r2SCAN predicts that a Fᵢ center in Cu₅Ge₂ (Cmcm, no. 63) has a ΔV_rel(F_i) of 14.2 Å^3 and a net cell magnetic moment change ΔM for one added F atom of 0.00 μ_B.

HSE06, as a correction to r²SCAN+rVV10 predicts that the (10-12) surface of Ba3(BO3)As (P63/mmc) (remark: about 0.8 eV more on a face of like energy) has an ionisation potential at the HSE06 level of 2.29 eV and an electron affinity (EA) from the HSE06 hybrid functional of 0.04 eV.

r²SCANh gives AlSn₇O₁₆ (Immm, no. 71) (remark: the magnetic order is undecided) a maximum on-site magnetic moment of 0.20 μ_B and a spontaneous magnetization of 0.04 T.

r2SCAN gives orthorhombic Y₂TiO₅ (Pnma, no. 62) a mass per unit volume of 4.74 g/cc, a decomposition energy ΔEd (compound minus competing phases) of -20 meV atom⁻¹ and an E_coh of 7.13 eV per atom.

r²SCAN+rVV10 predicts that Dy2SbSe (Pmmn) has a mass per unit volume of 8.32 g/cc, a decomposition energy ΔEd (compound minus competing phases) of 9 meV atom⁻¹ and a DOS at the Fermi level of 0.31 per eV per atom.

r²SCAN+rVV10 predicts that the (101) kesterite-type Ag₂ZnGeSe₄ surface (remark: perhaps lowered by a distortion) has a surface energy per unit area of 0.5 J/m^2.

r2SCAN gives the (111) surface of MgPt3 (Pm-3m) a work function of 4.8 eV.

r²SCAN+rVV10 gives Sc8Te (I4/mmm) a ΔHf of -0.2 eV per atom.

r2SCAN predicts that ordered RhIn₀.₅Ga₀.₅ (P4/mmm, no. 123) has a mean atomic volume of 15 Å³/atom.

r2SCAN predicts that the (210) La₈Ag₇CuO₁₆ surface (P1̄, no. 2) has a VBM depth below vacuum of 4.2 eV.

HSE06 gives Y₃WO₇ (C222₁, no. 20) a calculated band gap Eg of 1.3 eV.

r²SCAN+rVV10 predicts that a neutral V_Ag center in Y₂AgSe (Cmcm, no. 63) has a change in net magnetic moment per vacancy of 0.00 μ_B.